GaN (gallium nitride), neutral Ga interstitial, 36-atom simulation cell by PBE -> net magnetic moment of the simulation cell (spin only) 0.926 μ_B, maximum site-projected spin moment 0.154 μ_B
rhombohedral SnZnCdGeO$_{6}$ (R3) by PBE -> isotropic aggregate V$_{S}$ 2.357 km/s, Debye temperature from elastic wave velocities 335.3 K